DFT results

At the r2SCAN level, SrSO3 (P2_1/m) shows an average distance from the Sr site to its 9 nearest neighbors of 2.701 angstrom.